Simulation summary

NiAs-type ScTe was studied in r2SCAN+rVV10, where its absorptive part of the interband relative permittivity at 0.5 eV equals 30, its absorptive part of the interband relative permittivity at 0.75 eV equals 26, its absorptive part of the interband relative permittivity at 1 eV equals 19, its absorptive part of the interband relative permittivity at 1.25 eV equals 13, its absorptive part of the interband relative permittivity at 1.5 eV equals 11 and its absorptive part of the interband relative permittivity at 2 eV equals 4.3.
Within r2SCAN meta-GGA, La2MgPt2Zn3 [Cm, monoclinic] is found to have an absorptive part of the interband relative permittivity at 0.5 eV of 67, an absorptive part of the interband relative permittivity at 0.75 eV of 39, an absorptive part of the interband relative permittivity at 1 eV of 29, an absorptive part of the interband relative permittivity at 1.25 eV of 22, an absorptive part of the interband relative permittivity at 1.5 eV of 20 and an absorptive part of the interband relative permittivity at 2 eV of 21.
Within r2SCAN meta-GGA, hexagonal HfRuP is found to have an absorptive part of the interband relative permittivity at 0.5 eV of 37, an absorptive part of the interband relative permittivity at 0.75 eV of 35, an absorptive part of the interband relative permittivity at 1 eV of 22, an absorptive part of the interband relative permittivity at 1.25 eV of 26, an absorptive part of the interband relative permittivity at 1.5 eV of 20 and an absorptive part of the interband relative permittivity at 2 eV of 20.
SrY4S5 [C2/m, monoclinic] was studied in r2SCAN meta-GGA, where its absorptive part of the interband relative permittivity at 0.5 eV equals 61, its absorptive part of the interband relative permittivity at 0.75 eV equals 45, its absorptive part of the interband relative permittivity at 1 eV equals 20, its absorptive part of the interband relative permittivity at 1.25 eV equals 8.3, its absorptive part of the interband relative permittivity at 1.5 eV equals 4.6 and its absorptive part of the interband relative permittivity at 2 eV equals 1.9.
HfZrNi4In2 [P-6m2, hexagonal] was studied in r2SCAN meta-GGA, where its absorptive part of the interband relative permittivity at 0.5 eV equals 29, its absorptive part of the interband relative permittivity at 0.75 eV equals 34, its absorptive part of the interband relative permittivity at 1 eV equals 28, its absorptive part of the interband relative permittivity at 1.25 eV equals 19, its absorptive part of the interband relative permittivity at 1.5 eV equals 14 and its absorptive part of the interband relative permittivity at 2 eV equals 11.
Within r2SCAN meta-GGA, Ca4GeSb [P4/mmm, tetragonal] is found to have an absorptive part of the interband relative permittivity at 3 eV of 10 and an absorptive part of the interband relative permittivity at 5 eV of 8.0.
Within r2SCAN meta-GGA, YAg3 [I4/mmm] is found to have an absorptive part of the interband relative permittivity at 0.5 eV of 62, an absorptive part of the interband relative permittivity at 0.75 eV of 44, an absorptive part of the interband relative permittivity at 1 eV of 34, an absorptive part of the interband relative permittivity at 1.25 eV of 15, an absorptive part of the interband relative permittivity at 1.5 eV of 7.5 and an absorptive part of the interband relative permittivity at 2 eV of 9.2.
Y3AgZn8 [R3m, rhombohedral] was studied in r2SCAN meta-GGA, where its absorptive part of the interband relative permittivity at 3 eV equals 12 and its absorptive part of the interband relative permittivity at 5 eV equals 7.4.
La2Ir4InSb3 [P-4m2, tetragonal] was studied in r2SCAN meta-GGA, where its absorptive part of the interband relative permittivity at 0.5 eV equals 33, its absorptive part of the interband relative permittivity at 0.75 eV equals 29, its absorptive part of the interband relative permittivity at 1 eV equals 22, its absorptive part of the interband relative permittivity at 1.25 eV equals 20, its absorptive part of the interband relative permittivity at 1.5 eV equals 17 and its absorptive part of the interband relative permittivity at 2 eV equals 14.
Zr3NiPt2ZnAl2 [Amm2] was studied in r2SCAN meta-GGA, where its absorptive part of the interband relative permittivity at 3 eV equals 14 and its absorptive part of the interband relative permittivity at 5 eV equals 10.
Ca2Pd3Ga4Sn [P-4m2, tetragonal] was studied in r2SCAN meta-GGA, where its absorptive part of the interband relative permittivity at 3 eV equals 8.4 and its absorptive part of the interband relative permittivity at 5 eV equals 5.9.
Cu4AgSn [F-43m, cubic] was studied in r2SCAN meta-GGA, where its absorptive part of the interband relative permittivity at 0.5 eV equals 125, its absorptive part of the interband relative permittivity at 0.75 eV equals 44, its absorptive part of the interband relative permittivity at 1 eV equals 21, its absorptive part of the interband relative permittivity at 1.25 eV equals 12, its absorptive part of the interband relative permittivity at 1.5 eV equals 15 and its absorptive part of the interband relative permittivity at 2 eV equals 19.
Within r2SCAN+rVV10, In15Bi4Sb [P4/mmm, tetragonal] is found to have an absorptive part of the interband relative permittivity at 0.5 eV of 141, an absorptive part of the interband relative permittivity at 0.75 eV of 97, an absorptive part of the interband relative permittivity at 1 eV of 65, an absorptive part of the interband relative permittivity at 1.25 eV of 47, an absorptive part of the interband relative permittivity at 1.5 eV of 35 and an absorptive part of the interband relative permittivity at 2 eV of 19.
Within r2SCAN meta-GGA, Ca4ScIn5 [P4/mmm, tetragonal] is found to have an absorptive part of the interband relative permittivity at 0.5 eV of 70, an absorptive part of the interband relative permittivity at 0.75 eV of 26, an absorptive part of the interband relative permittivity at 1 eV of 18, an absorptive part of the interband relative permittivity at 1.25 eV of 17, an absorptive part of the interband relative permittivity at 1.5 eV of 21 and an absorptive part of the interband relative permittivity at 2 eV of 17.
Within r2SCAN meta-GGA, LaRhGa2 [P21/m, monoclinic] is found to have an absorptive part of the interband relative permittivity at 0.5 eV of 63, an absorptive part of the interband relative permittivity at 0.75 eV of 35, an absorptive part of the interband relative permittivity at 1 eV of 26, an absorptive part of the interband relative permittivity at 1.25 eV of 23, an absorptive part of the interband relative permittivity at 1.5 eV of 23 and an absorptive part of the interband relative permittivity at 2 eV of 21.
Within r2SCAN meta-GGA, Ru2AlB2 [I4/mmm, tetragonal] is found to have an absorptive part of the interband relative permittivity at 3 eV of 13 and an absorptive part of the interband relative permittivity at 5 eV of 12.
ZrCd3 [Pm-3m, cubic] was studied in r2SCAN meta-GGA, where its absorptive part of the interband relative permittivity at 3 eV equals 10 and its absorptive part of the interband relative permittivity at 5 eV equals 12.
La2Co2Te [P63/mmc, hexagonal] was studied in r2SCAN meta-GGA, where its absorptive part of the interband relative permittivity at 0.5 eV equals 12, its absorptive part of the interband relative permittivity at 0.75 eV equals 7.3, its absorptive part of the interband relative permittivity at 1 eV equals 9.3, its absorptive part of the interband relative permittivity at 1.25 eV equals 13, its absorptive part of the interband relative permittivity at 1.5 eV equals 16 and its absorptive part of the interband relative permittivity at 2 eV equals 15.
Within r2SCAN meta-GGA, MgTiPd4Zn2 [P4/mmm, tetragonal] is found to have an absorptive part of the interband relative permittivity at 0.5 eV of 48, an absorptive part of the interband relative permittivity at 0.75 eV of 31, an absorptive part of the interband relative permittivity at 1 eV of 23, an absorptive part of the interband relative permittivity at 1.25 eV of 18, an absorptive part of the interband relative permittivity at 1.5 eV of 18 and an absorptive part of the interband relative permittivity at 2 eV of 22.
Within r2SCAN meta-GGA, ZnTi5N6 [C2/m, monoclinic] is found to have an absorptive part of the interband relative permittivity at 0.5 eV of 25, an absorptive part of the interband relative permittivity at 0.75 eV of 38, an absorptive part of the interband relative permittivity at 1 eV of 36, an absorptive part of the interband relative permittivity at 1.25 eV of 13, an absorptive part of the interband relative permittivity at 1.5 eV of 6.4 and an absorptive part of the interband relative permittivity at 2 eV of 2.9.
Within r2SCAN meta-GGA, Sr2CaPt7Si2 [R-3m, rhombohedral] is found to have an absorptive part of the interband relative permittivity at 3 eV of 9.4 and an absorptive part of the interband relative permittivity at 5 eV of 5.3.
Within r2SCAN meta-GGA, SrPdAuSn2 [P4/nmm, tetragonal] is found to have an absorptive part of the interband relative permittivity at 3 eV of 4.6 and an absorptive part of the interband relative permittivity at 5 eV of 7.1.
MnNi5Si [P4/mmm, tetragonal] was studied in r2SCAN meta-GGA, where its absorptive part of the interband relative permittivity at 3 eV equals 12 and its absorptive part of the interband relative permittivity at 5 eV equals 7.9.
Within r2SCAN meta-GGA, La6Pd5Pt [Immm, orthorhombic] is found to have an absorptive part of the interband relative permittivity at 0.5 eV of 19, an absorptive part of the interband relative permittivity at 0.75 eV of 6.5, an absorptive part of the interband relative permittivity at 1 eV of 4.7, an absorptive part of the interband relative permittivity at 1.25 eV of 4.4, an absorptive part of the interband relative permittivity at 1.5 eV of 9.0 and an absorptive part of the interband relative permittivity at 2 eV of 18.